Task: estimate the DFT (r2SCAN) result for K$_2$AgSbO$_4$ (space group I$\bar{4}$).
Answer: theoretical density 4.240 g cm⁻³, avg. NN distance r$_{NN}$ 2.171 Å, lattice parameter a 6.342 Å, lattice constant c 7.240 Å and avg. NN distance at the Ag site (4 neighbors) 2.326 Å

Task: estimate the hybrid DFT (HSE06) result for AgInSTe (space group I2$_1$2$_1$2$_1$).
Answer: theoretical density 5.439 g cm⁻³, avg. NN distance r$_{NN}$ 2.605 Å, lattice parameter a 6.117 Å, unit-cell parameter b 6.336 Å, lattice constant c 12.05 Å and mean nearest-neighbour (NN) distance of sulfur for a coordination number of 4 2.566 Å

Q: What does DFT (r2SCAN) give for LuCuSe2 (space group C2/m)?
A: The theoretical density is 7.394 g cm⁻³, the avg. NN distance r$_{NN}$ is 2.530 Å, the lattice parameter a is 14.46 Å, the unit-cell parameter b is 4.006 Å, the lattice constant c is 6.925 Å and the β (conventional cell) is 117.4 deg.
Experimentally, LuCuSe2 (trigonal, P-3) has a density of 7.35 g/cm³ (X-ray).

Q: What does DFT-PBEsol give for AuInPd (space group R$\bar{3}$m)?
A: The theoretical density is 12.37 g cm⁻³, the avg. NN distance r$_{NN}$ is 2.725 Å, the lattice parameter a is 4.431 Å, the lattice constant c is 19.80 Å and the avg. NN distance at the Pd site (4 neighbors) is 2.733 Å.